When InBiS2 (R3m, no. 160) is calculated with DFT-PBEsol, the formation energy is -0.34 eV/atom.
When NbMo2Se2Te4 (P3m1, no. 156) (at 4.5 GPa) is calculated with r2SCAN+rVV10, the lattice constant a is 3.453 Å, the lattice constant c is 20.02 Å, the density is 7.656 g/cm³, the mean distance to the nearest neighbour is 2.656 Å, the shortest distance from Mo to its first shell of neighbours is 2.688 Å and the longest distance from Mo to its first shell of neighbours is 2.697 Å.
We ran HSE12s on MgZnRh2N2 (P4/mmm) (remark: without LO-TO splitting) and found that its highest zone-center phonon frequency is 735 cm-1.
When Mg2Sn2Se3Te (Cm, no. 8) is calculated with B1WC, the calculated smallest direct gap is 1.273 eV.